DFT results

According to PET-OMat-S (machine-learned potential), Fe6Co [C2/m] (-1% [001] uniaxial strain) has an energy relative to the unstrained cell of 0.878 meV/atom and a uniaxial stress, positive in tension of -2.536 GPa.
According to PET-OMat-S+D3(BJ) (machine-learned potential), AlBNP [P-6m2] ((0001) biaxial strain, ε = -2%) has an energy relative to the unstrained cell of 23.18 meV/atom and a mean in-plane stress, positive in tension of -13.92 GPa.
According to SevenNet-0 (machine-learned potential), LaCu2InO4 [C2/m] (+2% biaxial strain in the (001) plane, other dimensions held) has an energy relative to the unstrained cell of 9.500 meV/atom and a mean in-plane stress, positive in tension of 4.460 GPa.
According to DFT (PBE), Sn2Si3 [Cm] (-2% biaxial strain in the (001) plane) has an energy relative to the unstrained cell of 7.966 meV/atom and a mean in-plane stress, positive in tension of -2.275 GPa.
At the MACE-MPA-0 (machine-learned potential) level, Hf3Co3GeSi2 [P-6] (+2.25% shear strain between [11-20] and [0001]) shows an energy relative to the unstrained cell of 3.180 meV/atom and a shear stress of 3.057 GPa.
According to DFT (PBE), Hf2ZrNbO8 [Pmm2] ((001) biaxial strain, ε = +0.75%) has an energy relative to the unstrained cell of 2.013 meV/atom and a mean in-plane stress, positive in tension of 4.111 GPa.
At the CHGNet 0.3.0 (machine-learned potential) level, Ba3Au2 [R-3] ((0001) biaxial strain, ε = -2%) shows an energy relative to the unstrained cell of 2.672 meV/atom and a mean in-plane stress, positive in tension of -0.565 GPa.
According to GFN1-xTB (tight binding), ordered Ga0.75Al0.125In0.125P [Pm] (-1.6% [010] uniaxial strain) has an energy relative to the unstrained cell of 1.826 meV/atom and a uniaxial stress, positive in tension of -1.655 GPa.
At the MACE-MPA-0 (machine-learned potential) level, BaAgAs [P63/mmc] ((10-10) biaxial strain, ε = -1.5%) shows an energy relative to the unstrained cell of 3.528 meV/atom and a mean in-plane stress, positive in tension of -1.377 GPa.
According to MACE-MPA-0 (machine-learned potential), ZnSiO3 [Ibam] ((100) biaxial strain, ε = -1%) has an energy relative to the unstrained cell of 1.287 meV/atom and a mean in-plane stress, positive in tension of -1.405 GPa.
At the PET-OMat-S (machine-learned potential) level, ordered Ni3Ga0.5Al0.5 [P4/mmm] ((001) biaxial strain, ε = +2%) shows an energy relative to the unstrained cell of 4.955 meV/atom and a mean in-plane stress, positive in tension of 3.333 GPa.
According to r2SCAN meta-GGA, Ti4Ta3VC8 [C2/m] (-1.2% uniaxial strain along [001]) has an energy relative to the unstrained cell of 2.431 meV/atom and a uniaxial stress, positive in tension of -6.200 GPa.
At the DFT (PBEsol) level, AlCu [P21/m] ((010) biaxial strain, ε = -1%) (remark: doubtful) shows an energy relative to the unstrained cell of 1.973 meV/atom.
At the PET-OMAD-S (machine-learned potential) level, MgNiH2 [P4/mmm] (+3% (001) biaxial strain, out-of-plane dimension fixed) shows an energy relative to the unstrained cell of 12.48 meV/atom and a mean in-plane stress, positive in tension of 7.444 GPa.
According to DFT-LDA, Cd3Ga2SnO8 [Cm] ((001) biaxial strain, ε = +2.4%) has an energy relative to the unstrained cell of 8.527 meV/atom and a mean in-plane stress, positive in tension of 4.676 GPa.
At the DFT (PBEsol) level, Li2F [P-3m1] (-0.8% [11-20] uniaxial strain) shows an energy relative to the unstrained cell of 0.299 meV/atom and a uniaxial stress, positive in tension of -0.580 GPa.
At the DFT (PBE) level, Y3InN4 [R-3m] (-2.4% biaxial strain in the (0001) plane) shows an energy relative to the unstrained cell of 19.44 meV/atom and a mean in-plane stress, positive in tension of -9.414 GPa.
According to MACE-MPA-0 (machine-learned potential), LiCrS2 [C2/m] ((001) biaxial strain, ε = -1.6%) has an energy relative to the unstrained cell of 4.627 meV/atom and a mean in-plane stress, positive in tension of -2.908 GPa.
According to PET-OMat-S (machine-learned potential), ordered Hf0.5Ti0.5O2 [P2/c] ((001) biaxial strain, ε = +0.8%) has an energy relative to the unstrained cell of 1.516 meV/atom and a mean in-plane stress, positive in tension of 2.654 GPa.
According to r2SCAN meta-GGA, ordered SnS0.5Se0.25Te0.25 [C2/m] ((100) biaxial strain, ε = +1%) has an energy relative to the unstrained cell of 1.193 meV/atom and a mean in-plane stress, positive in tension of 0.727 GPa.
According to PET-OMat-S (machine-learned potential), Cr3Fe3Ge2 [Amm2] (+1.5% [100]/[010] shear strain) has an energy relative to the unstrained cell of 0.198 meV/atom and a shear stress of 0.360 GPa.
According to PBE+D3(BJ), WSSe [P-3m1] (+1.5% uniaxial deformation along [11-20], cell otherwise fixed) has an energy relative to the unstrained cell of 2.833 meV/atom and a uniaxial stress, positive in tension of 3.246 GPa.
According to PET-MAD-S 1.6 (machine-learned potential), Ga2AlBP4 [Pm] (-3% biaxial strain in the (001) plane) has an energy relative to the unstrained cell of 22.69 meV/atom and a mean in-plane stress, positive in tension of -6.998 GPa.
According to r2SCAN meta-GGA, WS3 [Pm-3m] ((111) biaxial strain, ε = -1.2%) (remark: doubtful) has an energy relative to the unstrained cell of 2.962 meV/atom.
At the GFN1-xTB (tight binding) level, alpha-Sn [Fd-3m] (+1.6% uniaxial deformation along [001], cell otherwise fixed) shows an energy relative to the unstrained cell of 2.083 meV/atom and a uniaxial stress, positive in tension of 1.183 GPa.
At the GFN1-xTB (tight binding) level, SiC3 [R3m] ((0001) biaxial strain, ε = +1.5%) shows an energy relative to the unstrained cell of 6.676 meV/atom and a mean in-plane stress, positive in tension of 8.371 GPa.
According to MACE-MPA-0 (machine-learned potential), Hf3Ta2WN6 [P-6] (+2.4% [1-100] uniaxial strain) has an energy relative to the unstrained cell of 3.452 meV/atom and a uniaxial stress, positive in tension of 3.934 GPa.
According to PET-OMat-S (machine-learned potential), In7P6As [R3m] (-0.8% biaxial strain in the (0001) plane) has an energy relative to the unstrained cell of 1.342 meV/atom and a mean in-plane stress, positive in tension of -1.009 GPa.
According to SevenNet-l3i5 (machine-learned potential), Ni4TiSiO8 [F-43m] (+1.6% uniaxial strain along [001], other dimensions held) has an energy relative to the unstrained cell of 1.910 meV/atom and a uniaxial stress, positive in tension of 3.701 GPa.
At the DFT (PBE) level, kesterite-type Cu2HgSnSe4 ((001) biaxial strain, ε = -1%) shows an energy relative to the unstrained cell of 0.991 meV/atom and a mean in-plane stress, positive in tension of -0.579 GPa.
According to SevenNet-l3i5 (machine-learned potential), HfTi2V2N5 [R3m] ((0001) biaxial strain, ε = -1.6%) has an energy relative to the unstrained cell of 6.862 meV/atom and a mean in-plane stress, positive in tension of -6.946 GPa.
At the DFT (PBEsol) level, Sr2SeSO2 [Cc] (+1% biaxial strain in the (001) plane) shows an energy relative to the unstrained cell of 1.188 meV/atom and a mean in-plane stress, positive in tension of 0.994 GPa.